1. CaCuSn [Imm2, No. 44]: r2SCAN meta-GGA majority-minus-minority spin polarisation of the current 0.00 %, smallest principal plasma frequency 2.30 eV, largest principal plasma frequency 4.05 eV, ρλ 27.5 10⁻¹⁶ Ω m², ρ<sub>0λ</sub> along the optimal transport axis 16.1 10⁻¹⁶ Ω m², resistivity scaling figure of merit ρ<sub>0</sub> × λ (worst axis) 43.9 10⁻¹⁶ Ω m²
2. Sc<sub>3</sub>TaN<sub>4</sub> [Cmmm, No. 65]: r2SCAN meta-GGA majority-minus-minority spin polarisation of the current 0.00 %, smallest principal plasma frequency 5.15 eV, largest principal plasma frequency 5.81 eV, ρλ 12.9 10⁻¹⁶ Ω m², ρ<sub>0λ</sub> along the optimal transport axis 12.1 10⁻¹⁶ Ω m², resistivity scaling figure of merit ρ<sub>0</sub> × λ (worst axis) 14.5 10⁻¹⁶ Ω m²
3. Hf<sub>4</sub>SiN<sub>2</sub> [Cmcm, No. 63]: r2SCAN meta-GGA majority-minus-minority spin polarisation of the current 0.00 %, smallest principal plasma frequency 2.06 eV, largest principal plasma frequency 3.57 eV, ρλ 22.6 10⁻¹⁶ Ω m², ρ<sub>0λ</sub> along the optimal transport axis 15.2 10⁻¹⁶ Ω m², resistivity scaling figure of merit ρ<sub>0</sub> × λ (worst axis) 38.2 10⁻¹⁶ Ω m²
4. In<sub>3</sub>Se<sub>2</sub>S<sub>2</sub> [C2/m, No. 12]: r2SCAN+rVV10 majority-minus-minority spin polarisation of the current 0.00 %, √⟨v_F²⟩ 8.20 10⁵ m/s, smallest principal plasma frequency 1.80 eV, ρλ 33.2 10⁻¹⁶ Ω m², ρ<sub>0λ</sub> along the optimal transport axis 24.4 10⁻¹⁶ Ω m², resistivity scaling figure of merit ρ<sub>0</sub> × λ (worst axis) 117.1 10⁻¹⁶ Ω m²
5. AuPb<sub>3</sub> [I-42m, No. 121]: GGA-PBEsol majority-minus-minority spin polarisation of the current 0.00 %
6. MoSi2-type Ti2Pd [I4/mmm]: r2SCAN+rVV10 majority-minus-minority spin polarisation of the current 0.00 %, √⟨v_F²⟩ 4.77 10⁵ m/s, smallest principal plasma frequency 4.00 eV, ρλ 11.1 10⁻¹⁶ Ω m², ρ<sub>0λ</sub> along the optimal transport axis 10.0 10⁻¹⁶ Ω m², resistivity scaling figure of merit ρ<sub>0</sub> × λ (worst axis) 14.3 10⁻¹⁶ Ω m²
7. Pt<sub>2</sub>Te [Fm-3m, No. 225]: r2SCAN+rVV10 majority-minus-minority spin polarisation of the current 0.00 %, √⟨v_F²⟩ 6.03 10⁵ m/s, smallest principal plasma frequency 5.51 eV, ρλ 9.9 10⁻¹⁶ Ω m², ρ<sub>0λ</sub> along the optimal transport axis 9.9 10⁻¹⁶ Ω m², resistivity scaling figure of merit ρ<sub>0</sub> × λ (worst axis) 9.9 10⁻¹⁶ Ω m²
8. Cu<sub>2</sub>HfGa [Fm-3m, No. 225]: r2SCAN meta-GGA majority-minus-minority spin polarisation of the current 0.00 %, smallest principal plasma frequency 5.97 eV, largest principal plasma frequency 5.97 eV, ρλ 11.9 10⁻¹⁶ Ω m², ρ<sub>0λ</sub> along the optimal transport axis 11.9 10⁻¹⁶ Ω m², resistivity scaling figure of merit ρ<sub>0</sub> × λ (worst axis) 11.9 10⁻¹⁶ Ω m²